Calculated properties

compound, space group, system, method, remark, isotropic ²⁹Si hyperfine coupling a [MHz], axial ²⁹Si hyperfine coupling b (A∥ = a + 2b) [MHz]
4H-SiC, P63mc, "F on C's site next to vanadium (V, which isn't a vacancy) on Si's site, 4H polytype, charge +1, spin 3/2, on the hexagonal site of C and the quasi-cubic site of Si, about C1 symmetry, nucleus: Si with 3 C at 1.85 to 1.87 Å, 3.16 Å from the atom with the most spin", DD-PBE0 on HSE06 geometries, this charge is never the stable one; a state with opposed spins is lower; the ground state is unsure; the isotropic part lacks core polarization, -78.4, -18.5
diamond cubic Si, #227, "substitutional Bi adjacent to substitutional Zn, charge 0, spin 1/2, about Cs symmetry, nucleus: Si with 1 Zn at 2.33 Å and 3 Si at 2.33 to 2.35 Å, 4.03 Å from the atom with the most spin, mean of 2 alike", HSE06 hybrid DFT, "probably depends on the cell's size; rough, as it's sensitive to the k-mesh; the isotropic part lacks core polarization", -7.48, -5.75